{"formula": "Ca3TiOS4", "sg": "No. 29", "xc": "the learned potential PET-MAD, at its own relaxed structure and not DFT's", "MLIP-relaxed volume [Å³ per atom]": 22.23, "MLIP formation energy (MLIP-relaxed structures) [eV atom⁻¹]": -2.152, "energy relative to competing phases from a machine-learning potential at its own optimized geometries [meV per atom]": 295}
{"formula": "MgTa2O5", "sg": "Cmc21", "xc": "r2SCAN", "formation enthalpy [eV atom⁻¹]": -3.0}
{"formula": "Zn7Fe22O40", "sg": "Cm", "xc": "r2SCAN+U", "net magnetization [μB/atom]": 0.4}
{"formula": "Fe9Si3O16", "sg": "No. 160", "xc": "HSE06", "calculated Eg (direct) [eV]": 1.07}
{"formula": "(H3O)Fe2O(AsF5)(AsF6)3F2", "sg": "No. 12", "xc": "r2SCAN+U+rVV10", "bulk modulus B [GPa]": 16}
{"formula": "α-manganese sulphate", "xc": "a study of an altermagnet's splitting in HSE06 (with r2SCAN+U's k-mesh correction)", "remark": "from a coarse k-mesh", "HSE06 mean altermagnetic band splitting [eV]": 0.012}
{"formula": "TiV4CrGa2", "sg": "No. 160", "case": "double counting: fixed, bands: pbesol, kelvin: 600", "xc": "PBEsol+DMFT at 600 K with a fixed double counting, paramagnetic", "Eg (DMFT, paramagnetic) [eV]": 0.0, "m*/m_DFT from DMFT": 1.99, "DMFT Sommerfeld coefficient per mole of formula units [mJ/(mol K²)]": 19.5, "largest dynamically screened local magnetic moment along a single axis in the paramagnetic phase (DMFT) [μB]": 1.79, "largest instantaneous local magnetic moment along one axis from DMFT [μB]": 2.75}
{"formula": "GeSe2S", "sg": "No. 33", "xc": "r2SCAN", "net magnetization [μB/atom]": 0.0}
{"formula": "Sc4Ni2In3Si", "sg": "Pmc21", "xc": "r2SCAN", "formation enthalpy [eV atom⁻¹]": -0.6}
{"formula": "NiPd3S(11-23)", "sg": "No. 167", "case": "spin-paired calculation", "xc": "r2SCAN", "surface formation energy [J/m^2]": 1.1}
{"formula": "Li5BO4", "sg": "Pbca", "xc": "HSE06", "calculated electronic band gap [eV]": 7.5}
{"formula": "Bi2Cu2O5", "sg": "No. 12", "xc": "r2SCAN+rVV10", "theoretical density [g/cm³]": 8.73, "energy above the lowest-energy combination of other phases [meV per atom]": 122, "cohesive energy Ec [eV atom⁻¹]": 4.07}
{"formula": "Y2AgV9S18", "sg": "No. 12", "xc": "r2SCAN", "remark": "the magnetic order is undecided", "maximum local magnetic moment [μB]": 1.65, "magnetisation μ0M [T]": 0.24, "Fermi-level spin polarization magnitude [%]": 99, "energy by which FM order is favored over the best competing order [meV per magnetic atom]": -2}
{"formula": "Th8PaNi18Ir27", "sg": "No. 191", "xc": "r2SCAN", "net magnetization [μB/atom]": 0.0}
{"formula": "thorium sesquiselenide", "sg": "No. 137", "xc": "r2SCAN", "bulk modulus B [GPa]": 89}
{"formula": "TiCu2Au(001)", "sg": "No. 59", "xc": "r2SCAN", "surface formation energy [J/m^2]": 1.8}
{"formula": "ZrTa2N2", "sg": "No. 166", "xc": "PBEsol", "volume [Å³ per atom]": 13}
{"formula": "ordered PrMn2Ge0.25Si0.75C", "sg": "No. 25", "xc": "r2SCAN", "formation enthalpy [eV atom⁻¹]": -0.4}
{"formula": "VCrGe2", "sg": "P21", "xc": "r2SCAN", "formation enthalpy [eV atom⁻¹]": -0.1}
{"formula": "Pd2CdPb", "sg": "Fm-3m", "case": "(331) surface", "xc": "r2SCAN+rVV10", "surface formation energy [J/m^2]": 1.1}
{"formula": "Pd8Pb(211)", "sg": "No. 139", "xc": "r2SCAN", "surface formation energy [J/m^2]": 1.5}
{"formula": "Nb3W3Mn7(11-23)", "sg": "No. 160", "xc": "r2SCAN", "surface formation energy [J/m^2]": 2.6}
{"formula": "PdCrSe3", "sg": "No. 143", "xc": "r2SCAN+rVV10", "remark": "the magnetic order is undecided", "maximum local magnetic moment [μB]": 3.01, "magnetisation μ0M [T]": 0.34, "Fermi-level spin polarization magnitude [%]": 13, "energy by which FM order is favored over the best competing order [meV per magnetic atom]": 0.0}
{"formula": "Bi2GaSnTe6", "sg": "P21/m", "xc": "r2SCAN+rVV10", "volume [Å³ per atom]": 33}
{"formula": "CuGaSnGeAs4", "sg": "No. 82", "xc": "r2SCAN", "formation enthalpy [eV atom⁻¹]": -0.2}
{"formula": "ZrMn2Pd3", "sg": "No. 164", "xc": "r2SCAN", "formation enthalpy [eV atom⁻¹]": -0.5}
{"formula": "K5Ag6TbCu2F32", "sg": "C2", "xc": "G₀W₀@r2SCAN", "remark": "4f levels left out", "lowest direct Eg^QP (G0W0 from r2SCAN) [eV]": 5.60, "difference between the direct and fundamental band gaps (G0W0 from r2SCAN) [eV]": 0.02}
{"formula": "CdCoFe2V2O10", "sg": "No. 31", "xc": "r2SCAN", "remark": "the magnetic order is undecided", "net magnetization [μB/atom]": 0.0}
{"formula": "MnFeHfN3", "sg": "No. 8", "xc": "r2SCAN", "maximum local magnetic moment [μB]": 3.52, "magnetisation μ0M [T]": 0.00, "energy by which FM order is favored over the best competing order [meV per magnetic atom]": -445}
{"formula": "LaBiSnS5", "sg": "No. 26", "xc": "r2SCAN+rVV10", "volume [Å³ per atom]": 23}
{"formula": "ZrMnSi2", "sg": "No. 71", "xc": "r2SCAN", "formation enthalpy [eV atom⁻¹]": -0.6}
{"formula": "GeSeS2(101)", "sg": "No. 19", "xc": "r2SCAN", "surface formation energy [J/m^2]": 0.3}